First-principles data

## barium metavanadate (BaV2O6) (Pbam), lattice fixed to that of BaNb2O6
N12 results
calculated energy band gap: 1.42 eV

## Zn3Rh6NbHf2 (Immm), uniaxial strain ∥ [010]: -2.25%, transverse dimensions constant
DFT-r2SCAN results
calculated energy band gap: 0.00 eV

## CSi9 (I-4)
DFT-r2SCAN results
remark: without LO-TO splitting
highest optical phonon frequency at Γ: 688 1/cm

## Al3RhRu3Ti (Amm2)
DFT-PBEsol results
remark: without LO-TO splitting
highest optical phonon frequency at Γ: 355 1/cm

## Al2Pt5Sc (I4/mmm), lattice fixed to that of YPt5Al2
DFT-r2SCAN results
lowest q = 0 optical phonon frequency ν_opt (minus sign if imaginary): 65.66 1/cm

## Ti4WRu3 (P4/mmm)
DFT-PBEsol results
C33: 390.1 GPa
C44: 92.28 GPa
Hill-averaged Poisson ratio: 0.303
longitudinal sound velocity v_l (polycrystalline): 6.111 km s⁻¹
transverse wave speed c_T in a polycrystalline solid: 3.248 km s⁻¹
θ_D^el: 443.3 K

## Sn8Cu2AuNi (I4/mmm)
N12 results
volume: 22.2 A^3/atom

## NbMoSi (P-62m)
PET-OMAD-S (machine-learned potential) results
G_VRH: 106.4 GPa
modulus of elasticity (Hill average): 271.8 GPa
C11: 347.7 GPa
C12: 137.5 GPa
C13: 140.4 GPa
C33: 298.9 GPa

## Ni5PdCu2 (I4/mmm)
DFT-r2SCAN results
remark: without LO-TO splitting
highest optical phonon frequency at Γ: 306 1/cm

## Y2SiSe (P4/mmm)
HSEsol results
volume: 23.7 A^3/atom

## Al3AuPd5Zr3 (Imm2)
DFT-PBEsol results
formation enthalpy: -0.78 eV/atom

## In4B2As3Sb3 (P3m1)
DFT-r2SCAN results
volume: 26.7 A^3/atom

## RaRbF6 (Pm-3), +1% uniaxial strain parallel to [001]
PET-MAD-S 1.6 (machine-learned potential) results
remark: doubtful: the cells may differ in a second way, such as a distortion that only some of them made, so their differences needn't come from the stated change; without LO-TO splitting
highest optical phonon frequency at Γ: 294 1/cm

## SnRb2H6 (Fm-3m)
DFT-HSE06 results
calculated minimum direct band gap: 2.829 eV

## Ti5Cu3 (P-4m2)
DFT-PBEsol results
net magnetization: 0.10 μB/atom

## Mg2Pb2S3Se (R-3m)
PET-OMAD-S (machine-learned potential) results
C44: 45.96 GPa
Hill-averaged Poisson ratio: 0.266
longitudinal sound velocity v_l (polycrystalline): 4.238 km s⁻¹
transverse wave speed c_T in a polycrystalline solid: 2.393 km s⁻¹
θ_D^el: 282.9 K

## ordered AlAs0.75Sb0.25 (Pmm2), 1.5 GPa
PET-OMAD-S+D3(BJ) (machine-learned potential) results
κ_l,avg (300 K): 30.38 W m-1 K-1
average κ_L at 300 K (isotopically pure): 30.68 W m-1 K-1

## GeBi2Se4 (R-3m), at 1.5 GPa
rVV10 results
remark: without LO-TO splitting
highest optical phonon frequency at Γ: 178 1/cm

## CrMo (Fd-3m), on the lattice of VMo
DFT-r2SCAN results
calculated energy band gap: 0.00 eV

## CdPb3STe3 (Amm2), lattice fixed to that of Pb3ZnSTe3
PBEsol0 results
calculated minimum direct band gap: 1.493 eV

## PdPtY2P2 (P-6m2)
PET-OMat-S (machine-learned potential) results
compression modulus: 119 GPa

## AuCuSr2O4 (P4/mmm)
DFT-PBEsol results
compression modulus: 88 GPa

## CuLa2LiO2S2 (P-4m2)
DFT-PBEsol results
formation enthalpy: -2.33 eV/atom

## rocksaline MoMgN2, +3% isotropic strain within the (0001) plane
DFT-r2SCAN results
E_strain: 35.91 meV atom⁻¹
average in-plane stress (tensile positive): 19.02 GPa

## SnMnIn (P4/nmm)
AM05 results
density of states within about 0.2 eV of the Fermi energy: 0.619 states/eV per atom
maximum site-projected spin moment: 2.930 μ_B

## MgCd2Zn2S5 (Imm2), +0.5% biaxial strain in the (001) plane
DFT-r2SCAN results
lowest q = 0 optical phonon frequency ν_opt (minus sign if imaginary): 43.93 1/cm

## In3BN2P2 (P3m1)
AM05 results
density of states within about 0.2 eV of the Fermi energy: 0.101 states/eV per atom

## NiPdZn5 (P4/mmm)
MACE-MPA-0 (machine-learned potential) results
remark: doubtful: it relaxed to a cell whose proportions differ from the given one's by over 8%
formation enthalpy: -0.20 eV/atom

## MnRh (R-3m)
DFT-r2SCAN results
remark: not the ground state; doubtful
density of states within about 0.2 eV of the Fermi energy: 1.171 states/eV per atom
average v_F: 3.657 10⁵ m/s

## Ag3TiAl4 (P4/mmm), on the lattice of Ag3CoAl4
optB86b-vdW results
density of states within about 0.2 eV of the Fermi energy: 0.310 states/eV per atom

## Ge5SSe3Te (R3m)
PBE0-1/3 results
calculated energy band gap: 1.24 eV

## PdWTi2 (P4/mmm)
DFT-HSE06 results
lowest q = 0 optical phonon frequency ν_opt (minus sign if imaginary): 121.2 1/cm